Computed values

the gas-phase reaction Sb(OtBu)3 → Sb(OH)(OtBu)2 + Me2C=CH2 by transition-state theory on CCSD(T)//PBE0-D3(BJ) (remark: not checked against measurements) => log10 of the high-pressure-limit rate constant in s⁻¹ at 200 °C -11.9, log10 of the high-pressure-limit rate constant in s⁻¹ at 300 °C -7.4, log10 of the high-pressure-limit rate constant in s⁻¹ at 400 °C -4.2
gas-phase reaction BMe2(iBu) → BHMe2 + Me2C=CH2 by transition-state theory on r2SCAN-D4//ωB97M-V (remark: not checked against measurements; the saddle lies below the separated products) => log10 of the high-pressure-limit rate constant in s⁻¹ at 200 °C -0.3, log10 of the high-pressure-limit rate constant in s⁻¹ at 300 °C 2.0, log10 of the high-pressure-limit rate constant in s⁻¹ at 400 °C 3.5
gas-phase reaction Sn(nBu)Cl3 → SnHCl3 + C4H8, C4H8: 1-butene by transition-state theory on ωB97M-V//PBE0-D3(BJ) (remark: not checked against measurements) => log10 of the high-pressure-limit rate constant in s⁻¹ at 200 °C -18.7, log10 of the high-pressure-limit rate constant in s⁻¹ at 300 °C -13.1, log10 of the high-pressure-limit rate constant in s⁻¹ at 400 °C -9.1
gas-phase reaction Hf(NiPr2)(OMe)3 → HfH(OMe)3 + iPrN=CMe2 by transition-state theory on ωB97M-V//PBE0-D3(BJ) (remark: not checked against measurements; the saddle lies below the separated products) => log10 of the high-pressure-limit rate constant in s⁻¹ at 200 °C -5.4, log10 of the high-pressure-limit rate constant in s⁻¹ at 300 °C -2.2, log10 of the high-pressure-limit rate constant in s⁻¹ at 400 °C 0.1
the gas-phase reaction SiMe3(OiPr) → SiMe3(OH) + propene by transition-state theory on ωB97M-V//PBE0-D3(BJ) (remark: not checked against measurements) => log10 of the high-pressure-limit rate constant in s⁻¹ at 200 °C -15.0, log10 of the high-pressure-limit rate constant in s⁻¹ at 300 °C -9.9, log10 of the high-pressure-limit rate constant in s⁻¹ at 400 °C -6.3
the gas-phase reaction TaEtF4 → TaHF4 + C2H4 by transition-state theory on ωB97M-V//PBE0-D3(BJ) (remark: not checked against measurements) => log10 of the high-pressure-limit rate constant in s⁻¹ at 200 °C -3.4, log10 of the high-pressure-limit rate constant in s⁻¹ at 300 °C -0.6, log10 of the high-pressure-limit rate constant in s⁻¹ at 400 °C 1.4
gas-phase reaction Al(NHMe)3 → AlH(NHMe)2 + HN=CH2 by transition-state theory on r2SCAN-D4//PBE0-D3(BJ) (remark: not checked against measurements; the saddle lies below the separated products) => log10 of the high-pressure-limit rate constant in s⁻¹ at 200 °C -6.6, log10 of the high-pressure-limit rate constant in s⁻¹ at 300 °C -3.2, log10 of the high-pressure-limit rate constant in s⁻¹ at 400 °C -0.7
the gas-phase reaction Sc(iPr)3 → ScH(iPr)2 + propene by transition-state theory on r2SCAN-D4//PBE0-D3(BJ) (remark: not checked against measurements; the saddle lies below the separated products) => log10 of the high-pressure-limit rate constant in s⁻¹ at 200 °C 5.5, log10 of the high-pressure-limit rate constant in s⁻¹ at 300 °C 6.8, log10 of the high-pressure-limit rate constant in s⁻¹ at 400 °C 7.7
gas-phase reaction ZrCl3(O2CH) → ZrHCl3 + CO2 by transition-state theory on PBE0-D3(BJ) (remark: not checked against measurements; the saddle lies below the separated products) => log10 of the high-pressure-limit rate constant in s⁻¹ at 200 °C -5.7, log10 of the high-pressure-limit rate constant in s⁻¹ at 300 °C -2.4, log10 of the high-pressure-limit rate constant in s⁻¹ at 400 °C 0.0
gas-phase reaction Al(OEt)3 → AlH(OEt)2 + MeCHO by transition-state theory on CCSD(T)//PBE0-D3(BJ) (remark: not checked against measurements; the saddle lies below the separated products) => log10 of the high-pressure-limit rate constant in s⁻¹ at 200 °C -5.7, log10 of the high-pressure-limit rate constant in s⁻¹ at 300 °C -2.3, log10 of the high-pressure-limit rate constant in s⁻¹ at 400 °C 0.1
gas-phase reaction SnH3Et → SnH4 + C2H4 by transition-state theory on r2SCAN-D4//PBE0-D3(BJ) (remark: not checked against measurements) => log10 of the high-pressure-limit rate constant in s⁻¹ at 200 °C -23.7, log10 of the high-pressure-limit rate constant in s⁻¹ at 300 °C -17.3, log10 of the high-pressure-limit rate constant in s⁻¹ at 400 °C -12.7
the gas-phase reaction SiH3(NHtBu) → SiH3(NH2) + Me2C=CH2 by transition-state theory on r2SCAN-D4//PBE0-D3(BJ) (remark: not checked against measurements) => log10 of the high-pressure-limit rate constant in s⁻¹ at 200 °C -15.6, log10 of the high-pressure-limit rate constant in s⁻¹ at 300 °C -10.4, log10 of the high-pressure-limit rate constant in s⁻¹ at 400 °C -6.8
the gas-phase reaction HfCp2(OiPr)2 → HfCp2H(OiPr) + Me2CO by transition-state theory on ωB97M-V//PBE0-D3(BJ) (remark: not checked against measurements) => log10 of the high-pressure-limit rate constant in s⁻¹ at 200 °C -10.6, log10 of the high-pressure-limit rate constant in s⁻¹ at 300 °C -6.4, log10 of the high-pressure-limit rate constant in s⁻¹ at 400 °C -3.5
gas-phase reaction Ta(NEt)(OiPr)3 → Ta(NEt)H(OiPr)2 + Me2CO by transition-state theory on CCSD(T)//PBE0-D3(BJ) (remark: not checked against measurements; the saddle lies below the separated products) => log10 of the high-pressure-limit rate constant in s⁻¹ at 200 °C -8.0, log10 of the high-pressure-limit rate constant in s⁻¹ at 300 °C -4.2, log10 of the high-pressure-limit rate constant in s⁻¹ at 400 °C -1.6
gas-phase reaction Hf(MeCp)(NMe2)3 → Hf(MeCp)H(NMe2)2 + MeN=CH2 by transition-state theory on r2SCAN-D4//PBE0-D3(BJ) (remark: not checked against measurements) => log10 of the high-pressure-limit rate constant in s⁻¹ at 200 °C -9.5, log10 of the high-pressure-limit rate constant in s⁻¹ at 300 °C -5.7, log10 of the high-pressure-limit rate constant in s⁻¹ at 400 °C -2.9
the gas-phase reaction BiH2(NEtMe) → BiH2(NHMe) + C2H4 by transition-state theory on r2SCAN-D4//PBE0-D3(BJ) (remark: not checked against measurements) => log10 of the high-pressure-limit rate constant in s⁻¹ at 200 °C -11.9, log10 of the high-pressure-limit rate constant in s⁻¹ at 300 °C -7.5, log10 of the high-pressure-limit rate constant in s⁻¹ at 400 °C -4.4
gas-phase reaction Zr(OMe)3(OiPr) → Zr(OH)(OMe)3 + propene by transition-state theory on PBE0-D3(BJ) (remark: not checked against measurements) => log10 of the high-pressure-limit rate constant in s⁻¹ at 200 °C -15.6, log10 of the high-pressure-limit rate constant in s⁻¹ at 300 °C -10.5, log10 of the high-pressure-limit rate constant in s⁻¹ at 400 °C -6.8
gas-phase reaction SiH3(nPr) → SiH2 + C3H8 by transition-state theory on r2SCAN-D4//PBE0-D3(BJ) (remark: not checked against measurements) => log10 of the high-pressure-limit rate constant in s⁻¹ at 200 °C -16.6, log10 of the high-pressure-limit rate constant in s⁻¹ at 300 °C -11.3, log10 of the high-pressure-limit rate constant in s⁻¹ at 400 °C -7.5
the gas-phase reaction In(OEt) → InH + MeCHO by transition-state theory on r2SCAN-D4//ωB97M-V (remark: not checked against measurements; the saddle lies below the separated products) => log10 of the high-pressure-limit rate constant in s⁻¹ at 200 °C -1.4, log10 of the high-pressure-limit rate constant in s⁻¹ at 300 °C 1.9, log10 of the high-pressure-limit rate constant in s⁻¹ at 400 °C 4.1
gas-phase reaction Sr(OiPr)2 → Sr(OH)(OiPr) + propene by transition-state theory on CCSD(T)//PBE0-D3(BJ) (remark: not checked against measurements) => log10 of the high-pressure-limit rate constant in s⁻¹ at 200 °C -15.4, log10 of the high-pressure-limit rate constant in s⁻¹ at 300 °C -10.4, log10 of the high-pressure-limit rate constant in s⁻¹ at 400 °C -6.8
the gas-phase reaction InMe2(NiPr2) → InMe2(NHiPr) + propene by transition-state theory on CCSD(T)//PBE0-D3(BJ) (remark: not checked against measurements) => log10 of the high-pressure-limit rate constant in s⁻¹ at 200 °C -16.9, log10 of the high-pressure-limit rate constant in s⁻¹ at 300 °C -11.6, log10 of the high-pressure-limit rate constant in s⁻¹ at 400 °C -7.8
gas-phase reaction Ca(NMe2)2 → CaH(NMe2) + MeN=CH2 by transition-state theory on ωB97M-V//PBE0-D3(BJ) (remark: not checked against measurements; the saddle lies below the separated products) => log10 of the high-pressure-limit rate constant in s⁻¹ at 200 °C 2.1, log10 of the high-pressure-limit rate constant in s⁻¹ at 300 °C 5.1, log10 of the high-pressure-limit rate constant in s⁻¹ at 400 °C 6.7
gas-phase reaction Zr(NHiPr)(NMe2)3 → Zr(NH2)(NMe2)3 + propene by transition-state theory on CCSD(T)//PBE0-D3(BJ) (remark: not checked against measurements) => log10 of the high-pressure-limit rate constant in s⁻¹ at 200 °C -18.3, log10 of the high-pressure-limit rate constant in s⁻¹ at 300 °C -12.8, log10 of the high-pressure-limit rate constant in s⁻¹ at 400 °C -8.9
gas-phase reaction AlMe2(NiPr2) → AlHMe2 + iPrN=CMe2 by transition-state theory on r2SCAN-D4//PBE0-D3(BJ) (remark: not checked against measurements; the saddle lies below the separated products) => log10 of the high-pressure-limit rate constant in s⁻¹ at 200 °C 0.5, log10 of the high-pressure-limit rate constant in s⁻¹ at 300 °C 2.7, log10 of the high-pressure-limit rate constant in s⁻¹ at 400 °C 4.3